{"formula": "a Si dangling bond (backed by three O) near the interface of SiO2 on the polar faces of 4H-SiC", "case": "4.6 Å into the amorphous SiO2 from interface 1, the Si face, (0001), of 4H-SiC against SiO2, total charge 0, reaction: Si-H + H2S → Si-SH + H2", "xc": "r2SCAN+rVV10 + transition-state theory with a kT/h prefactor", "remark": "one path at one site in one model; an end point may not be fully relaxed; the path dips below its end; the products have a lower arrangement; not checked against measurements", "log10(k_rev/s⁻¹) with zero-point energy correction at 125 °C": -15.6, "log10(k_rev/s⁻¹) with zero-point energy correction at 400 °C": -3.7}
{"formula": "TiN(111) terminated by a full NH layer at the next N lattice sites", "case": "reaction N-H* + AlCl3 → N-AlCl2* + HCl (first ligand exchange), A = 0.93 nm² per surface cell", "xc": "r2SCAN+rVV10", "remark": "not checked against measurements", "ΔE_ads before reaction (negative if bound) [eV]": -2.04, "reaction energy ΔE, separated reactants → separated products [eV]": -0.85, "E(adsorbed products) − E(separated reactants), before desorption [eV]": -1.28, "energy of desorption of the gaseous product [eV]": 0.43}
{"formula": "polar Pca2₁ phase of HfO2 with 6.25 cat.% Sn", "case": "-2% biaxial strain relative to the polar phase's (111) plane, lowest-energy orientation for this phase, one Hf30Sn2O64 SQS cell", "xc": "r²SCAN", "remark": "not checked against measurements", "pseudocubic short-axis length [Å]": 4.999, "intermediate pseudocubic lattice parameter [Å]": 5.018, "longest pseudocubic lattice parameter [Å]": 5.205}
{"formula": "the reaction CH3OH* → CH2OH* + H* on Ru(0001) precovered with 1.3 dmbd per nm²", "case": "1.59 nm² cell, dmbd: 2,3-dimethylbutadiene", "xc": "RPBE//rev-vdW-DF2", "remark": "the clean surface's cell may differ in width", "ΔEa,app (covered − clean), with gas-phase reference states [eV]": 0.21}
{"formula": "hydrogen-passivated Ge(100)-2×1 surface with a single H on every dimer atom", "case": "N atom (in C4H13N2Si; bonded to 2 C and Si; one of 2 alike) of the adsorbed product of the step Ge-H* + SiH(NMe2)3 → Ge-SiH(NMe2)2* + HNMe2, at a coverage of 0.78/nm²", "xc": "r2SCAN on r2SCAN+rVV10 geometries", "remark": "the product may have lower forms", "Bader atomic charge q(N) in the electronic ground state [e]": -1.56, "Bader charge on N in the core-hole state, including the charge of the hole [e]": -1.35, "Bader electrons gained by the adsorbate upon core-hole creation (overestimates the charge transfer)": 0.37}
{"formula": "cobalt interstitial in amorphous Zr2Al2O7", "case": "ground-state site in each structural model, averaged over models", "xc": "r²SCAN", "remark": "not checked against measurements; a learned potential made the glass", "triple donor level (3+/2+) above Ev [eV]": 0.88, "double donor level (2+/1+) above Ev [eV]": 2.43}
{"formula": "baddeleyite (ZrO2)", "case": "(F_O + F_i) complex, charge -1, spin 1/2, on the O site with 3 Zr at a mean 2.09 Å, about C1 symmetry, nucleus: Zr with 7 O at 2.05 to 2.21 Å, 4.08 Å from the atom with the most spin", "xc": "PBEsol on HSE06 geometries", "remark": "hardly checked against measurements for such a metal; much of the isotropic part may be the PAW potential's error; the isotropic part is numerically unsure by about 3 MHz; the orbital term is left out, and may be large; the isotropic part lacks core polarization", "isotropic ⁹¹Zr HFCC [MHz]": -4.76}
{"formula": "hydroxylated (0001) slab of hexagonal La2O3 (OH coverage: 10.0 nm⁻²)", "case": "O atom (in C7H12NOZr; bonded to H and Zr; accepting 2 H bonds from O) of the adsorbed product of the step O-Zr(C5H5)(NMe2)2* + H2O → O-Zr(C5H5)(NMe2)(OH)* + HNMe2 (earlier: ZrCp(NMe2)3 binds at O-H and loses NMe2 as HNMe2), at a coverage of 0.83/nm²", "xc": "r2SCAN ΔSCF on r2SCAN+rVV10 geometries", "remark": "its lab check passed, but had no case like this; one of several forms of this termination; the surface is metastable, as it has a lower form; the substrate's O line converged slowly; the product may have lower forms; a little less sure, as it converged slowly", "O 1s binding energy shift relative to the substrate peak [eV]": 2.49, "final-state (screening) contribution to the O 1s binding energy shift from the substrate line [eV]": 1.37}